Computed values

formula; symmetry; system; theory; remark; lowest stable charge [e]
4H-SiC; P6_3mc, No. 186; Fe at an interstitial site; HSE; "a lower state may be missing; a charge may not be stable; this method missed its lab check"; -2
2H-MoSe2; -; Hf on the Mo site; DD-RSH-CAM; -; -2
tungstenite (WS2); P6_3/mmc, No. 194; Rh on the W site; HSE; "a charge may not be stable; a lower state may be missing"; -2
o-HfO2; Pca2_1, No. 29; Cr on the Hf site; r²SCAN with HSE06 band edges; "a charge may not be stable; the carriers may be the host's own; a further charge may be stable; this method missed its lab check"; -4
3R-MoS2; R3m, No. 160; La on the Mo site; r²SCAN+rVV10 with HSE06 band edges; "a charge may not be stable; a further charge may be stable; this method missed its lab check"; -3
ordered Sc0.125Al0.875N; Cm, No. 8; Zn at an interstitial site, ordered alloy; DD-RSH-CAM; "a charge may not be stable; a lower state may be missing; this method missed its lab check"; -2
zinc-blende BP; F-43m; Mg on B's site; HSE; not checked against measurements; -1
cubic Y2O3; Ia-3, No. 206; Pt on the Y site, 24d site, 6-fold O coordination, mean distance 2.28 Å; r²SCAN with HSE06 band edges; -; -3